DFT results

PBEsol+U+V (U and V by linear response) predicts that NiV2O6 (P-1) (element: Ni) has a largest moment of an atom by PBEsol+U+V of 1.70 μB.

PBEsol+U+V (U and V by linear response) gives VO2(B) (C2/m) (element: V) a largest moment of an atom by PBEsol+U+V of 0.86 μB.

PBEsol+U+V (U and V by linear response) gives orthorhombic Ga2VO4 (Imma) (element: V) a largest moment of an atom by PBEsol+U+V of 2.22 μB.